Relaxed structures from a DFT study of Pt on Y's site in YAl3N4 (Cm)

They can include metastable forms and reference structures, such as a clean host or a free molecule. Learned potentials proposed many of the starting structures, and made any amorphous part.

A periodic cell (Al27N36PtY8, net moment 1 μB), relaxed in HSE06:
72
Lattice="0 -9.8123 0 9.1326 0 5.0285 -8.6343 -4.9061 5.0669" pbc="T T T"
Y 0.022 -6.701 0.046
Y 0.024 -3.11 0.047
N 0.146 -4.906 1.23
N 0.209 -8.453 1.383
N 0.208 -1.357 1.383
Al 1.912 -8.271 2.112
Al 1.831 -4.906 2.052
Al 1.911 -1.54 2.111
Al -1.31 -4.908 2.389
Al -1.334 -11.364 2.451
Al -1.334 -8.263 2.451
N -1.168 -6.572 3.356
N 4.718 -4.908 3.433
N -1.168 -3.243 3.356
N -1.25 -9.814 3.534
N 4.732 -8.188 3.455
N 4.732 -1.629 3.454
N 1.286 -4.905 3.924
N 1.324 -11.433 3.976
N -4.659 -9.81 3.99
N 1.326 -8.191 3.977
N -4.654 -6.525 3.992
N -4.655 -3.283 3.992
Al 0.423 -6.557 4.436
Al 0.423 -3.254 4.436
Al -5.545 -11.457 4.488
Al 0.404 -9.812 4.506
Al -5.545 -8.165 4.489
Al 6.339 -8.159 4.464
Al 6.35 -4.905 4.463
Al 6.34 -1.652 4.464
Al -5.594 -4.905 4.562
Y -2.679 -6.552 5
Y 3.204 -4.908 5.038
Y -2.679 -3.263 5
Y 3.238 -11.45 5.08
Y -2.752 -9.814 5.112
Pt 8.728 -9.811 5.079
Y 3.238 -8.174 5.081
N -2.545 -4.908 6.328
N -2.574 -11.485 6.404
N 3.329 -9.813 6.416
N -2.574 -8.144 6.405
N 3.317 -6.516 6.422
N 3.316 -3.297 6.42
N -5.846 -11.471 6.533
N 0.087 -9.812 6.531
N -5.847 -8.152 6.534
N 6.009 -8.182 6.506
N 0.102 -6.548 6.474
N 6.011 -4.905 6.508
N 0.103 -3.263 6.474
N 6.009 -1.629 6.506
N -5.704 -4.906 6.574
Al 5.035 -6.522 7.147
Al -0.822 -4.906 7.056
Al 5.034 -3.288 7.146
Al -0.863 -11.453 7.15
Al 5.038 -9.812 7.151
Al -0.863 -8.171 7.151
Al -4.047 -11.467 7.522
Al 1.841 -9.814 7.534
Al -4.047 -8.162 7.522
Al 1.821 -6.533 7.532
Al -3.978 -4.908 7.508
Al 1.821 -3.283 7.532
N 1.961 -11.455 8.506
N 1.961 -8.173 8.506
N 1.876 -4.908 8.572
N -1.42 -4.905 8.867
N -1.4 -11.445 9.031
N -1.399 -8.176 9.032

A periodic cell (Al27N36PtY8, charge -1), relaxed in HSE06:
72
Lattice="0 -9.8123 0 9.1326 0 5.0285 -8.6343 -4.9061 5.0669" pbc="T T T"
Y 0.026 -6.728 0.035
Y 0.027 -3.083 0.035
N 0.144 -4.906 1.209
N 0.208 -8.443 1.4
N 0.21 -1.369 1.402
Al 1.825 -4.906 2.039
Al 1.909 -8.283 2.103
Al 1.91 -1.529 2.103
Al -1.343 -11.344 2.427
Al -1.344 -8.282 2.428
Al -1.305 -4.907 2.382
N -1.173 -6.571 3.354
N 4.719 -4.909 3.434
N -1.173 -3.244 3.354
N -1.256 -9.814 3.549
N 4.731 -8.182 3.455
N 4.73 -1.635 3.454
N 1.281 -4.906 3.912
N 1.324 -11.431 3.98
N -4.66 -9.809 3.994
N 1.324 -8.193 3.98
N -4.634 -6.538 3.99
N -4.634 -3.27 3.989
Al 0.418 -6.559 4.431
Al 0.418 -3.252 4.43
Al -5.54 -11.46 4.485
Al 0.398 -9.812 4.504
Al -5.54 -8.161 4.486
Al 6.332 -8.162 4.489
Al -5.609 -4.905 4.513
Al 6.354 -4.905 4.467
Al 6.332 -1.648 4.489
Y -2.668 -6.551 5.004
Y 3.2 -4.907 5.035
Y -2.669 -3.264 5.004
Y 3.237 -11.445 5.076
Y -2.756 -9.815 5.117
Y 3.236 -8.182 5.074
Pt 8.546 -9.813 5.199
N -2.528 -4.908 6.335
N -2.57 -11.483 6.41
N 3.323 -9.813 6.421
N -2.571 -8.145 6.409
N 3.341 -6.53 6.388
N 3.342 -3.284 6.39
N -5.843 -11.471 6.531
N 0.088 -9.812 6.538
N -5.842 -8.152 6.533
N 5.977 -8.17 6.526
N 0.105 -6.55 6.472
N 6.016 -4.905 6.505
N 0.106 -3.262 6.473
N 5.977 -1.64 6.522
N -5.689 -4.905 6.571
Al 5.036 -6.527 7.146
Al -0.802 -4.906 7.083
Al 5.037 -3.284 7.146
Al -0.857 -11.458 7.155
Al 5.027 -9.811 7.156
Al -0.858 -8.166 7.155
Al -4.047 -11.468 7.525
Al 1.844 -9.814 7.542
Al -4.047 -8.162 7.526
Al 1.861 -6.497 7.535
Al -3.963 -4.908 7.512
Al 1.861 -3.318 7.535
N 1.973 -11.462 8.499
N 1.972 -8.166 8.499
N 1.968 -4.907 8.495
N -1.476 -4.905 8.876
N -1.405 -11.447 9.035
N -1.406 -8.175 9.035

A periodic cell (Al27N36PtY8, charge -2, net moment 1 μB), relaxed in HSE06:
72
Lattice="0 -9.8123 0 9.1326 0 5.0285 -8.6343 -4.9061 5.0669" pbc="T T T"
Y 0.011 -6.738 0.024
Y 0.011 -3.073 0.025
N 0.137 -4.907 1.215
N 0.233 -8.354 1.416
N 0.234 -1.454 1.414
Al 1.818 -4.906 2.033
Al 1.908 -8.263 2.106
Al 1.909 -1.547 2.105
Al -1.322 -11.341 2.398
Al -1.323 -8.284 2.4
Al -1.298 -4.908 2.396
N -1.186 -6.567 3.376
N 4.714 -4.909 3.439
N -1.186 -3.246 3.374
N 4.729 -1.646 3.45
N -1.233 -9.813 3.54
N 4.731 -8.173 3.45
N 1.276 -4.905 3.914
N 1.337 -11.435 4.002
N -4.657 -9.809 3.993
N 1.339 -8.188 4.002
N -4.647 -6.536 3.992
N -4.645 -3.272 3.991
Al 0.411 -6.562 4.436
Al 0.411 -3.248 4.435
Al -5.541 -11.457 4.492
Al 0.413 -9.811 4.504
Al -5.542 -8.164 4.492
Al 6.37 -8.186 4.475
Al -5.623 -4.905 4.528
Al 6.348 -4.906 4.465
Al 6.368 -1.626 4.475
Y -2.684 -6.554 5.003
Y 3.192 -4.906 5.033
Y -2.682 -3.264 5.003
Y 3.257 -11.445 5.079
Y -2.743 -9.815 5.096
Y 3.257 -8.18 5.078
Pt 8.536 -9.809 5.19
N -2.538 -4.909 6.318
N -2.568 -11.474 6.4
N 3.326 -9.812 6.422
N -2.569 -8.157 6.401
N 3.334 -6.524 6.389
N 3.336 -3.29 6.392
N -5.82 -11.457 6.532
N 0.09 -9.812 6.539
N -5.82 -8.166 6.533
N 5.962 -8.163 6.537
N 0.101 -6.549 6.478
N 6.014 -4.905 6.511
N 0.102 -3.264 6.478
N 5.963 -1.645 6.532
N -5.69 -4.905 6.582
Al 5.031 -6.526 7.148
Al -0.82 -4.907 7.096
Al 5.032 -3.284 7.148
Al -0.861 -11.457 7.153
Al 5.032 -9.811 7.155
Al -0.862 -8.169 7.154
Al -4.04 -11.463 7.525
Al 1.846 -9.814 7.54
Al -4.041 -8.168 7.525
Al 1.856 -6.497 7.541
Al -3.953 -4.909 7.523
Al 1.855 -3.319 7.542
N 1.982 -11.46 8.495
N 1.981 -8.168 8.496
N 1.971 -4.907 8.493
N -1.544 -4.907 8.838
N -1.421 -11.437 9.018
N -1.421 -8.186 9.02

A periodic cell (Al27N36PtY8, charge -3), relaxed in HSE06:
72
Lattice="0 -9.8123 0 9.1326 0 5.0285 -8.6343 -4.9061 5.0669" pbc="T T T"
Y 0.001 -3.103 0.011
N 0.122 -4.894 1.246
N 0.177 -1.51 1.348
N 0.301 -8.217 1.503
Al 1.805 -4.903 2.04
Al 1.96 -8.221 2.138
Al 1.834 -1.541 2.074
Al -1.339 -8.281 2.345
Al -1.312 -11.339 2.387
Al -1.31 -4.901 2.42
N 4.78 -8.181 3.443
N -1.202 -6.554 3.397
N 4.687 -4.9 3.449
N -1.224 -3.239 3.398
N -1.22 -9.798 3.522
N 4.671 -1.677 3.454
N 1.257 -4.893 3.924
N -4.675 -13.079 3.997
N 1.289 -11.426 3.985
N -4.67 -9.811 4.001
N -4.677 -6.518 4.013
N 1.394 -8.171 4.054
Al 0.408 -6.567 4.441
Al 0.375 -3.243 4.441
Al -5.556 -11.449 4.513
Al 0.417 -9.78 4.496
Al -5.555 -8.162 4.495
Al 6.495 -8.229 4.47
Al 6.32 -4.894 4.464
Al 6.314 -1.664 4.463
Al -5.657 -4.902 4.552
Y 9.1 -6.713 5.035
Y -2.703 -6.568 5.001
Y 3.169 -4.891 5.04
Y -2.715 -3.274 5.016
Y 3.199 -11.445 5.07
Y -2.737 -9.812 5.067
Y 3.341 -8.165 5.099
Pt 8.51 -9.454 5.185
N -2.551 -4.929 6.313
N -2.57 -11.459 6.377
N 3.313 -9.823 6.416
N -2.593 -8.173 6.406
N 3.312 -6.495 6.399
N 3.308 -3.275 6.405
N 0.082 -9.804 6.533
N -5.842 -8.167 6.521
N 0.09 -6.561 6.481
N 5.992 -4.891 6.525
N 0.081 -3.268 6.49
N 5.963 -1.634 6.529
N -5.778 -11.432 6.554
N 5.875 -8.141 6.603
N -5.702 -4.905 6.599
Al -0.874 -11.441 7.145
Al -0.842 -4.939 7.121
Al 5.014 -9.802 7.163
Al -0.885 -8.168 7.157
Al 5 -6.508 7.173
Al 5.012 -3.268 7.153
Al -4.007 -11.457 7.542
Al 1.837 -9.811 7.532
Al -4.084 -8.177 7.511
Al 1.837 -6.5 7.54
Al -3.944 -4.926 7.543
Al 1.823 -3.32 7.571
N 1.974 -11.446 8.504
N 1.984 -8.171 8.482
N 1.945 -4.919 8.505
N -1.574 -5.051 8.826
N -1.458 -11.376 8.975
N -1.44 -8.186 9.024

A periodic cell (Al27N36PtY8, charge +1, net moment 2 μB), relaxed in HSE06:
72
Lattice="0 -9.8123 0 9.1326 0 5.0285 -8.6343 -4.9061 5.0669" pbc="T T T"
Y 0.007 -6.635 0.022
Y 0.033 -3.171 0.022
N 0.092 -8.411 1.338
N 0.148 -4.905 1.257
N 0.207 -1.404 1.335
Al 1.883 -8.251 2.084
Al 1.843 -4.908 2.058
Al 1.936 -1.573 2.092
Al -1.362 -11.372 2.436
Al -1.329 -4.902 2.391
Al -1.415 -8.236 2.454
N -1.196 -6.562 3.365
N 4.716 -4.896 3.423
N -1.176 -3.235 3.351
N -1.252 -9.814 3.493
N 4.74 -8.176 3.458
N 4.756 -1.603 3.45
N 1.297 -8.187 3.924
N 1.288 -4.906 3.921
N 1.318 -1.621 3.934
N -4.656 -9.823 3.971
N -4.635 -6.536 3.984
N -4.643 -3.296 3.983
Al 0.41 -6.55 4.421
Al 0.422 -3.257 4.42
Al -5.539 -11.466 4.477
Al 0.393 -9.813 4.475
Al -5.529 -8.178 4.474
Al 6.344 -8.131 4.475
Al -5.54 -4.921 4.531
Al 6.342 -4.884 4.454
Al 6.364 -1.62 4.473
Y 3.218 -8.188 5.049
Y -2.672 -6.531 5.036
Y 3.208 -4.921 5.032
Y -2.669 -3.271 5.016
Y -2.746 -9.807 5.09
Y 3.237 -1.657 5.054
N -2.575 -11.474 6.39
N 3.329 -9.831 6.383
N -2.564 -8.147 6.395
N 3.324 -6.541 6.401
N -2.519 -4.892 6.393
N 3.325 -3.307 6.413
N -5.863 -11.48 6.518
N 0.094 -9.811 6.506
N -5.834 -8.156 6.523
N 5.996 -8.178 6.499
N 0.107 -6.547 6.475
N 6.013 -4.903 6.492
N 0.113 -3.258 6.473
N 6.023 -1.622 6.487
N -5.731 -4.899 6.55
Al -0.864 -11.441 7.135
Al 5.029 -9.816 7.132
Al -0.856 -8.172 7.137
Al 5.038 -6.529 7.135
Al -0.8 -4.889 7.102
Al 5.046 -3.291 7.133
Al -4.041 -11.46 7.517
Al 1.852 -9.833 7.505
Al -4.027 -8.154 7.519
Al 1.829 -6.59 7.486
Al -3.993 -4.887 7.513
Al 1.826 -3.269 7.494
N 1.965 -11.47 8.495
N 1.974 -8.2 8.489
N 1.89 -4.959 8.543
N -1.312 -14.645 8.996
N -1.4 -11.42 9.018
N -1.388 -8.151 9.023
Pt 0.496 -4.907 10.076

A periodic cell (Al27N36PtY8, charge +1), relaxed in HSE06 with forces of up to 0.22 eV/Å left:
72
Lattice="0 -9.8123 0 9.1326 0 5.0285 -8.6343 -4.9061 5.0669" pbc="T T T"
Y 0.025 -6.682 0.046
Y 0.028 -3.131 0.045
N 0.144 -4.906 1.235
N 0.135 -8.465 1.387
N 0.14 -1.348 1.387
Al 1.888 -8.262 2.109
Al 1.833 -4.907 2.052
Al 1.891 -1.547 2.11
Al -1.322 -4.905 2.383
Al -1.382 -11.361 2.466
Al -1.385 -8.262 2.468
N -1.182 -6.57 3.35
N -1.181 -3.239 3.349
N 4.722 -4.906 3.424
N -1.274 -9.812 3.54
N 4.774 -8.208 3.457
N 4.774 -1.604 3.455
N 1.284 -4.904 3.914
N -4.671 -9.813 3.975
N 1.323 -8.194 3.955
N -4.649 -6.519 3.979
N -4.649 -3.29 3.979
N 1.322 -1.616 3.956
Al 0.42 -6.558 4.414
Al 0.42 -3.251 4.415
Al -5.55 -11.461 4.472
Al 0.392 -9.811 4.499
Al -5.545 -8.163 4.473
Al 6.378 -8.153 4.471
Al -5.551 -4.905 4.517
Al 6.355 -4.902 4.457
Al 6.377 -1.65 4.472
Y -2.668 -6.542 5.017
Y 3.204 -4.909 5.026
Y -2.668 -3.277 5.016
Y 3.249 -11.442 5.055
Y -2.773 -9.805 5.116
Y 3.248 -8.179 5.054
N -2.573 -11.487 6.4
N 3.325 -9.813 6.397
N -2.572 -8.138 6.402
N 0.102 -6.562 6.444
N 3.323 -6.523 6.404
N -2.512 -4.906 6.381
N 3.324 -3.288 6.403
N 0.104 -3.248 6.444
N -5.863 -11.486 6.525
N 0.088 -9.812 6.517
N 6.014 -8.188 6.492
N -5.864 -8.137 6.526
N -5.736 -4.905 6.543
N 6.012 -4.904 6.492
N 6.015 -1.619 6.489
Al -0.86 -11.445 7.139
Al 5.029 -9.81 7.139
Al -0.859 -8.178 7.139
Al 5.042 -6.522 7.13
Al -0.773 -4.904 7.054
Al 5.042 -3.287 7.13
Al -4.034 -11.475 7.525
Al 1.84 -9.815 7.516
Al -4.036 -8.15 7.523
Al 1.805 -6.581 7.461
Al -3.99 -4.905 7.5
Al 1.805 -3.237 7.462
N 1.955 -11.458 8.493
N 1.959 -8.173 8.493
N 1.817 -4.909 8.475
N -1.202 -4.897 8.947
N -1.383 -11.443 9.025
N -1.383 -8.171 9.026
Pt 0.517 -4.908 10.038

A periodic cell (Al27N36PtY8, charge -1, net moment 2 μB), relaxed in HSE06:
72
Lattice="0 -9.8123 0 9.1326 0 5.0285 -8.6343 -4.9061 5.0669" pbc="T T T"
Y 0.011 -6.703 0.025
Y 0.011 -3.108 0.027
N 0.138 -4.906 1.24
N 0.215 -8.352 1.395
N 0.214 -1.455 1.392
Al 1.824 -4.906 2.047
Al 1.894 -8.251 2.108
Al 1.893 -1.559 2.106
Al -1.307 -11.38 2.439
Al -1.308 -8.247 2.44
Al -1.303 -4.908 2.407
N 4.722 -8.179 3.448
N -1.184 -6.562 3.39
N 4.711 -4.909 3.438
N -1.183 -3.252 3.389
N 4.721 -1.641 3.448
N -1.232 -9.814 3.519
N 1.282 -4.905 3.928
N 1.326 -11.436 3.996
N -4.649 -9.81 3.984
N 1.328 -8.187 3.997
N -4.66 -6.525 3.991
N -4.659 -3.283 3.991
Al 6.356 -8.177 4.446
Al 0.414 -6.555 4.45
Al 0.414 -3.255 4.449
Al 6.355 -1.634 4.447
Al -5.541 -11.453 4.49
Al 0.409 -9.811 4.505
Al -5.542 -8.168 4.49
Al 6.343 -4.905 4.462
Al -5.61 -4.905 4.565
Pt 8.793 -9.808 5.013
Y -2.695 -6.554 5.009
Y 3.2 -4.906 5.039
Y -2.694 -3.263 5.008
Y -2.736 -9.815 5.092
Y 3.246 -8.167 5.081
Y 3.245 -1.645 5.08
N -2.556 -4.909 6.325
N -2.573 -11.473 6.401
N 3.341 -9.813 6.411
N -2.574 -8.157 6.401
N 3.321 -6.513 6.42
N 3.32 -3.299 6.419
N -5.826 -11.458 6.531
N 0.09 -9.812 6.534
N -5.827 -8.165 6.531
N 6.011 -8.178 6.511
N 0.097 -6.545 6.487
N 6.013 -4.905 6.512
N 0.098 -3.268 6.488
N 6.011 -1.633 6.51
N -5.714 -4.905 6.582
Al 5.053 -9.812 7.144
Al 5.038 -6.525 7.146
Al -0.843 -4.907 7.091
Al 5.038 -3.284 7.146
Al -0.866 -11.453 7.151
Al -0.866 -8.172 7.151
Al -4.049 -11.462 7.52
Al 1.853 -9.815 7.53
Al -4.049 -8.169 7.52
Al 1.825 -6.523 7.544
Al -3.984 -4.909 7.515
Al 1.826 -3.294 7.543
N 1.979 -11.453 8.495
N 1.977 -8.177 8.496
N 1.892 -4.908 8.565
N -1.499 -4.906 8.861
N -1.418 -11.44 9.017
N -1.418 -8.182 9.019

A periodic cell (Al27N36PtY8, net moment 3 μB), relaxed in HSE06 with forces of up to 0.14 eV/Å left:
72
Lattice="0 -9.8123 0 9.1326 0 5.0285 -8.6343 -4.9061 5.0669" pbc="T T T"
Y 0.013 -6.636 0.016
Y 0.012 -3.178 0.016
N 0.147 -8.337 1.339
N 0.139 -4.907 1.275
N 0.148 -1.479 1.341
Al 1.865 -8.237 2.082
Al 1.829 -4.906 2.067
Al 1.866 -1.575 2.082
Al -1.354 -11.391 2.442
Al -1.355 -8.236 2.441
Al -1.325 -4.908 2.414
N -1.199 -6.562 3.395
N 4.709 -4.908 3.434
N -1.2 -3.252 3.395
N -1.252 -9.813 3.496
N 4.723 -8.186 3.46
N 4.722 -1.63 3.46
N 1.277 -4.904 3.942
N -4.653 -9.81 3.981
N 1.295 -8.186 3.953
N -4.637 -6.531 3.993
N -4.637 -3.278 3.993
N 1.295 -1.625 3.954
Al 0.403 -6.551 4.447
Al 0.402 -3.259 4.447
Al -5.535 -11.453 4.489
Al 0.384 -9.812 4.483
Al -5.536 -8.169 4.49
Al 6.336 -8.166 4.481
Al -5.544 -4.905 4.546
Al 6.333 -4.905 4.466
Al 6.336 -1.644 4.481
Y -2.683 -6.539 5.046
Y 3.205 -4.908 5.042
Y -2.683 -3.275 5.046
Y 3.215 -11.455 5.061
Y -2.739 -9.815 5.091
Y 3.215 -8.169 5.06
N -2.576 -11.469 6.406
N 3.335 -9.812 6.392
N -2.576 -8.159 6.405
N 3.331 -6.526 6.409
N -2.541 -4.908 6.404
N 3.331 -3.288 6.409
N -5.842 -11.465 6.531
N 0.09 -9.812 6.523
N -5.841 -8.159 6.532
N 6.009 -8.181 6.509
N 0.103 -6.541 6.508
N 6.011 -4.905 6.507
N 0.104 -3.27 6.508
N 6.01 -1.63 6.508
N -5.749 -4.906 6.565
Al 5.038 -9.812 7.14
Al 5.045 -6.53 7.143
Al -0.833 -4.905 7.146
Al 5.045 -3.28 7.142
Al -0.867 -11.45 7.151
Al -0.867 -8.174 7.15
Al -4.05 -11.464 7.525
Al 1.858 -9.813 7.517
Al -4.049 -8.164 7.525
Al 1.845 -6.551 7.519
Al -4.016 -4.908 7.526
Al 1.844 -3.263 7.52
N 1.984 -11.447 8.494
N 1.984 -8.18 8.495
N 1.952 -4.907 8.534
N -1.416 -11.445 9.025
N -1.416 -8.176 9.025
N -1.414 -4.904 9.014
Pt 0.446 -4.912 9.999

A periodic cell (Al27N36PtY8, charge +3), relaxed in DD-RSH-CAM:
72
Lattice="0 -9.8123 0 9.1326 0 5.0285 -8.6343 -4.9061 5.0669" pbc="T T T"
Pt 0.07 -9.816 0.055
N 0.13 -8.405 1.264
N 0.144 -4.905 1.281
N 0.131 -1.408 1.265
Al 1.969 -8.215 2.086
Al 1.847 -4.905 2.066
Al 1.969 -1.596 2.085
Al -1.462 -8.218 2.45
Al -1.352 -4.904 2.388
Al -1.461 -11.402 2.455
N -1.239 -9.808 3.427
N -1.203 -6.573 3.352
N 4.709 -4.905 3.436
N -1.206 -3.235 3.355
N 4.769 -8.193 3.473
N 4.764 -1.617 3.474
N 1.307 -8.187 3.875
N 1.283 -4.905 3.917
N 1.3 -1.624 3.87
N -4.648 -9.81 3.964
N -4.639 -6.515 4.001
N -4.641 -3.294 4.001
Al 0.394 -9.811 4.431
Al 0.415 -6.551 4.384
Al 0.411 -3.261 4.385
Al -5.528 -11.449 4.473
Al -5.528 -8.173 4.474
Al 6.347 -8.103 4.511
Al 6.324 -4.905 4.457
Al 6.343 -1.708 4.512
Al -5.492 -4.905 4.558
Y 3.194 -4.907 5.043
Y 3.211 -1.657 5.049
Y -8.621 -11.484 5.07
Y -2.728 -9.814 5.065
Y 3.22 -8.158 5.05
Y -8.621 -8.141 5.067
Y -2.663 -6.525 5.056
Y -2.667 -3.288 5.058
N -2.569 -11.466 6.38
N 3.314 -9.815 6.357
N -2.571 -8.16 6.38
N 3.301 -6.517 6.43
N 3.302 -3.296 6.431
N -5.846 -11.472 6.518
N 0.095 -9.811 6.476
N -5.847 -8.151 6.518
N 5.988 -8.173 6.49
N 0.117 -6.562 6.467
N -5.739 -4.905 6.545
N -2.472 -4.908 6.465
N 5.993 -4.904 6.497
N 0.12 -3.251 6.467
N 5.99 -1.637 6.49
Al -0.866 -11.434 7.123
Al 4.998 -9.812 7.126
Al -0.868 -8.189 7.123
Al -0.732 -4.906 7.081
Al 5.021 -6.506 7.153
Al 5.021 -3.301 7.153
Al 1.804 -12.996 7.471
Al -4.011 -11.451 7.523
Al 1.85 -9.812 7.485
Al -4.012 -8.171 7.524
Al 1.803 -6.627 7.469
Al -3.965 -4.905 7.545
N 1.968 -11.43 8.497
N 1.969 -8.192 8.495
N 1.816 -4.904 8.632
N -1.393 -11.431 9.016
N -1.395 -8.189 9.016
N -1.148 -4.901 9.08

A periodic cell (Al27N36PtY8, charge +2, net moment 1 μB), relaxed in DD-RSH-CAM with forces of up to 0.26 eV/Å left:
72
Lattice="0 -9.8123 0 9.1326 0 5.0285 -8.6343 -4.9061 5.0669" pbc="T T T"
Y 0.017 -6.628 0.025
Y 0.018 -3.189 0.024
N 0.116 -8.439 1.323
N 0.14 -4.908 1.262
N 0.116 -1.378 1.322
Al 1.913 -8.242 2.092
Al 1.836 -4.908 2.061
Al 1.912 -1.572 2.089
Al -1.34 -4.91 2.39
Al -1.422 -11.384 2.458
Al -1.422 -8.247 2.457
N -1.195 -6.577 3.354
N 4.713 -4.91 3.429
N -1.197 -3.242 3.354
N -1.259 -9.815 3.486
N 4.775 -8.207 3.467
N 4.772 -1.614 3.466
N 1.307 -8.194 3.91
N 1.281 -4.905 3.917
N 1.304 -1.622 3.908
N -4.665 -9.811 3.969
N -4.644 -6.521 3.988
N -4.646 -3.293 3.987
Al 0.415 -6.556 4.401
Al 0.41 -3.258 4.402
Al -5.54 -11.457 4.471
Al 0.388 -9.814 4.464
Al -5.541 -8.169 4.473
Al 6.363 -8.131 4.497
Al -5.517 -4.908 4.529
Al 6.335 -4.907 4.456
Al 6.361 -1.682 4.496
Y 3.227 -8.176 5.047
Y -2.667 -6.533 5.04
Y 3.197 -4.916 5.036
Y -2.67 -3.285 5.04
Y 3.224 -1.637 5.047
Y -2.755 -9.818 5.089
Pt -8.572 -4.91 5.05
N -2.573 -11.479 6.391
N 3.317 -9.815 6.377
N -2.574 -8.153 6.389
N 3.312 -6.528 6.414
N -2.495 -4.909 6.43
N 3.311 -3.291 6.411
N -5.861 -11.484 6.523
N 0.089 -9.813 6.498
N 6 -8.184 6.495
N -5.863 -8.144 6.526
N 0.109 -6.563 6.46
N -5.75 -4.907 6.539
N 6.001 -4.907 6.495
N 0.111 -3.254 6.461
N 6.001 -1.631 6.493
Al -0.866 -11.441 7.131
Al 5.01 -9.814 7.131
Al -0.867 -8.187 7.131
Al 5.029 -6.519 7.139
Al -0.758 -4.907 7.075
Al 5.027 -3.295 7.138
Al 1.81 -13.03 7.468
Al -4.023 -11.469 7.525
Al 1.846 -9.817 7.499
Al -4.023 -8.164 7.524
Al 1.809 -6.602 7.468
Al -3.983 -4.91 7.522
N 1.961 -11.449 8.495
N 1.962 -8.185 8.495
N 1.824 -4.91 8.542
N -1.389 -11.441 9.021
N -1.39 -8.183 9.021
N -1.163 -4.905 9.031

A periodic cell (Al27N36PtY8, charge +1), relaxed in DD-RSH-CAM:
72
Lattice="0 -9.8123 0 9.1326 0 5.0285 -8.6343 -4.9061 5.0669" pbc="T T T"
Y 0.024 -6.675 0.04
Y 0.025 -3.137 0.041
N 0.139 -4.906 1.241
N 0.116 -8.453 1.377
N 0.116 -1.358 1.378
Al 1.872 -8.259 2.102
Al 1.828 -4.905 2.053
Al 1.872 -1.55 2.102
Al -1.323 -4.906 2.392
Al -1.386 -11.363 2.469
Al -1.387 -8.261 2.469
N -1.185 -6.571 3.357
N 4.722 -4.907 3.424
N -1.184 -3.24 3.358
N -1.275 -9.812 3.538
N 4.783 -8.211 3.46
N 4.783 -1.603 3.458
N 1.316 -8.195 3.949
N 1.284 -4.904 3.916
N 1.315 -1.614 3.949
N -4.673 -9.809 3.973
N -4.646 -6.518 3.979
N -4.647 -3.288 3.978
Al 0.418 -6.556 4.413
Al 0.418 -3.252 4.414
Al -5.548 -11.459 4.467
Al 0.385 -9.811 4.495
Al -5.548 -8.161 4.467
Al 6.384 -8.156 4.478
Al -5.544 -4.904 4.507
Al 6.349 -4.904 4.456
Al 6.384 -1.653 4.477
Y 3.245 -8.176 5.05
Y -2.667 -6.539 5.025
Y 3.204 -4.905 5.027
Y -2.668 -3.276 5.024
Y 3.246 -1.635 5.048
Y -2.775 -9.813 5.11
N -2.573 -11.484 6.4
N 3.325 -9.813 6.389
N -2.573 -8.144 6.4
N 0.103 -6.561 6.45
N 3.327 -6.527 6.398
N -2.507 -4.906 6.395
N 3.327 -3.284 6.399
N -5.864 -11.484 6.529
N 0.087 -9.811 6.52
N 6.011 -8.188 6.496
N -5.866 -8.137 6.528
N -5.751 -4.905 6.543
N 6.011 -4.904 6.495
N 0.104 -3.249 6.451
N 6.011 -1.62 6.495
Al -0.864 -11.444 7.138
Al 5.023 -9.81 7.136
Al -0.863 -8.179 7.138
Al 5.04 -6.524 7.13
Al -0.77 -4.904 7.07
Al 5.04 -3.284 7.13
Al -4.029 -11.476 7.526
Al 1.848 -9.813 7.511
Al -4.029 -8.151 7.526
Al 1.814 -6.579 7.458
Al -3.988 -4.907 7.502
Al 1.814 -3.233 7.458
N 1.961 -11.455 8.49
N 1.961 -8.171 8.49
N 1.834 -4.906 8.457
N -1.385 -11.444 9.025
N -1.384 -8.176 9.025
N -1.178 -4.904 8.977
Pt 0.567 -4.908 10.034

A periodic cell (Al27N36PtY8, net moment 1 μB), relaxed in DD-RSH-CAM with forces of up to 0.12 eV/Å left:
72
Lattice="0 -9.8123 0 9.1326 0 5.0285 -8.6343 -4.9061 5.0669" pbc="T T T"
Y 0.022 -6.697 0.043
Y 0.024 -3.115 0.044
N 0.143 -4.907 1.235
N 0.205 -8.443 1.382
N 0.204 -1.367 1.381
Al 1.905 -8.271 2.11
Al 1.827 -4.906 2.054
Al 1.904 -1.54 2.108
Al -1.308 -4.908 2.395
Al -1.33 -11.368 2.455
Al -1.33 -8.259 2.455
N -1.169 -6.571 3.364
N 4.719 -4.908 3.435
N -1.169 -3.244 3.364
N -1.246 -9.814 3.531
N 4.733 -8.186 3.454
N 4.733 -1.63 3.453
N 1.287 -4.905 3.925
N 1.322 -11.433 3.975
N -4.657 -9.81 3.987
N 1.324 -8.191 3.976
N -4.652 -6.526 3.993
N -4.654 -3.282 3.993
Al 0.421 -6.556 4.435
Al 0.421 -3.255 4.435
Al -5.544 -11.456 4.484
Al 0.403 -9.812 4.503
Al -5.544 -8.166 4.485
Al 6.337 -8.158 4.458
Al 6.348 -4.905 4.46
Al 6.337 -1.652 4.459
Al -5.588 -4.905 4.563
Y -2.68 -6.552 5.005
Y 3.204 -4.908 5.039
Y -2.68 -3.264 5.005
Y 3.236 -11.449 5.076
Y -2.749 -9.814 5.107
Pt 8.726 -9.811 5.092
Y 3.236 -8.175 5.077
N -2.547 -4.908 6.332
N -2.575 -11.481 6.403
N 3.33 -9.813 6.412
N -2.575 -8.147 6.403
N 3.318 -6.519 6.417
N 3.317 -3.295 6.415
N -5.847 -11.47 6.534
N 0.087 -9.812 6.534
N -5.848 -8.153 6.535
N 6.009 -8.182 6.509
N 0.1 -6.548 6.479
N 6.01 -4.905 6.513
N 0.102 -3.264 6.48
N 6.01 -1.629 6.508
N -5.709 -4.906 6.578
Al -0.867 -11.453 7.149
Al 5.036 -9.812 7.149
Al 5.032 -6.523 7.147
Al -0.827 -4.906 7.064
Al 5.03 -3.287 7.146
Al -0.867 -8.172 7.15
Al -4.043 -11.466 7.522
Al 1.848 -9.814 7.532
Al -4.043 -8.163 7.522
Al 1.826 -6.539 7.527
Al -3.98 -4.908 7.509
Al 1.827 -3.277 7.528
N 1.966 -11.453 8.505
N 1.966 -8.175 8.505
N 1.9 -4.908 8.555
N -1.425 -4.904 8.87
N -1.401 -11.445 9.03
N -1.4 -8.176 9.031
